A cobalt interstitial defect in luzonite AlGa3As4 (P-43m) (ordered alloy) was studied in DD-RSH-CAM (remark: a lower state may be missing; a further charge may be stable; this method missed its lab check), where its highest stable defect charge state equals 2 e and its minimum stable charge state equals 0.00 e.
The etch step PF3(g) → F (on 1 Al) + PF2 (on 1 O) (PF3 breaking its P-F bond) on amorphous Al2O3 with no adsorbates or capping groups (1.11 nm² surface cell) was studied in RPBE//r2SCAN+rVV10 (remark: not checked against measurements; one patch of a glass that a learned potential made), where its initial-state adsorption energy Ead (negative for binding) equals -0.22 eV and its E_rxn (product minus isolated reactants) equals -1.42 eV.
Within r2SCAN, ferroelectric orthorhombic (Pca2_1) HfO2 with 3.12% uncompensated oxygen vacancies (per O site) (film normal (111), 0% biaxial strain, Hf32O62 supercell, collective polarization reversal by polar-spacer layer role swap) (remark: not checked against measurements; another path to the same state is lower) is found to have a switching barrier Eb of 79.8 meV per formula unit.
Within r2SCAN with half a core hole, an O atom (neighbours Ga at 1.82 Å (which has 4 O), Ga at 1.94 Å (5 O), Ga at 1.96 Å (5 O); 2.17 Å from the defect) at an O vacancy (charge +2; the missing O was bonded to 2 In and 1 Ga; nearest metals Ga at 2.1 Å, In at 2.2 Å, In at 2.4 Å, Ga at 2.9 Å and Ga at 3.4 Å) in amorphous oxide of In and Ga in the atomic ratio 1:2 (spectrum broadened by 1 eV, photon energies calibrated using the experimental ZnO peak) (remark: not checked against measurements; a learned potential made the glass) is found to have an O K-edge XAS peak cross-section (1st of 3 peaks) of 1.25 Mb, a X-ray absorption cross-section σ at the 2nd of 3 O K-edge peaks of 0.81 Mb and a peak absorption cross section σ_peak at the oxygen K edge (3rd peak out of 3) of 0.47 Mb.